rock-salt ScN: theory against experiment

Density. Calculations give 4.396 g/cm³ with GGA-PBEsol, 4.32 g/cm³ with r2SCANh, 4.3 g/cm³ with r²SCAN, 4.266 g/cm³ with GGA-PBE, 4.33 g/cm³ with HSE and 4.33 g/cm³ with r2SCAN+rVV10. Experiment gives 4.2 g/cm³ and 4.21 g/cm³ (cubic, theoretical density).